[DFT-PBEsol] lanthanum scandium titanium oxide (La2ScTiO6) (space group P21/c, monoclinic), (0 1 0) surface, 11.3 Å film: density of states within about 0.2 eV of the Fermi level = 0.202 states/eV per atom, spin polarisation near the Fermi level = 76.53 %, largest spin moment on one atom = 0.516 μB
[DFT-r2SCAN] SrCuGe (space group I41md), (110) surface, 12.1 Å film: density of states within about 0.2 eV of the Fermi level = 0.589 states/eV per atom
[DFT-HSE06] intermetallic MgRhZn (0 0 1) surface (space group I4/mmm, tetragonal), 13.6 Å film (remark: doubtful): density of states within about 0.2 eV of the Fermi level = 0.335 states/eV per atom
[DFT-HSE06] intermetallic Ir3Zn (11-20) surface (space group P-6m2, hexagonal), 5.4 Å film: density of states within about 0.2 eV of the Fermi level = 0.546 states/eV per atom
[DFT-HSE06] ordered LaGa0.5Al2.5 (0 1 0) surface (space group Amm2, orthorhombic), 16.5 Å film (remark: doubtful): density of states within about 0.2 eV of the Fermi level = 0.390 states/eV per atom
[vdW-DF-cx] intermetallic Zr4FeAg, (110) film, about 9 Å thick: density of states within about 0.2 eV of the Fermi level = 0.981 states/eV per atom
[DFT (LDA)] rock-salt YSe (0 0 1) surface, 8.5 Å film: density of states within about 0.2 eV of the Fermi level = 0.426 states/eV per atom
[DFT-PBEsol] Ta6Ru5Rh, (100) film, about 12 Å thick ({110} on the underlying tetragonal axes), with Fe for the outermost Ru: density of states within about 0.2 eV of the Fermi level = 0.968 states/eV per atom, spin polarisation near the Fermi level = -8.03 %, largest spin moment on one atom = 1.126 μB